Computed values

We ran r²SCAN molecular dynamics on the recoil ejection of H from the surface of α-cristobalite SiO2(101) with 4.9 Si-H per nm² (PKA: outermost H with 1 H–Si bond to the surface, E_PKA = 4.518 eV, direction: outward normal, cell: 1.63 nm², temperature: 0 K, one trajectory) and found that its local magnetic moment in the atomic spheres of the H at 1.93 fs is 0.00 μ_B, its local magnetic moment in the atomic spheres of the H at 4.42 fs is 0.00 μ_B, its local magnetic moment in the atomic spheres of the H at 8.16 fs is 0.32 μ_B and its local magnetic moment in the atomic spheres of the H at 13.55 fs is 0.36 μ_B.